Computed values

Task: estimate the rev-vdW-DF2 result for pyrite-type RuS2 [Pa-3, cubic].
Answer: D_calc 6.13 g/cc
Experimentally, it has a density of 6.26 g/cm³ (laurite, 298 K, X-ray cell volume).

Q: What does r2SCAN give for Li3In17N18 [Cm]?
A: The D_calc is 6.57 g/cc, the energy relative to the most stable decomposition products is 20 meV per atom and the cohesive energy (E_coh) is 3.60 eV atom⁻¹.

Q: What does r2SCAN give for NiLa4Li [F-43m, cubic]?
A: The D_calc is 5.70 g/cc, the cohesive energy (E_coh) is 3.76 eV atom⁻¹ and the DOS(EF) is 1.316 per eV per atom.

Task: estimate the r2SCAN result for V4Zr4Ge3Si [Pmmn, orthorhombic].
Answer: D_calc 6.71 g/cc, energy relative to the most stable decomposition products 1 meV per atom, cohesive energy (E_coh) 5.58 eV atom⁻¹ and DOS(EF) 0.43 per eV per atom